Simulation summary

| formula | system | functional | remark | lowest-formation-energy charge state with the Fermi level at the valence band edge of amorphous InGa3Zn2O8 [e] | stable charge q with the Fermi energy at the amorphous InGa3Zn2O8 conduction-band edge [e] |
|---|---|---|---|---|---|
| Zn_Hf defect near the interface between amorphous HfO2 and the amorphous InGa3Zn2O8 beneath it | 0.1 Å from interface 1 in a-InGa3Zn2O8, coordinated by 6 O | TASK | one site in one model; shallow levels aren't counted; includes a wider rearrangement of the stack; its depth differs with its charge | 1 | -2 |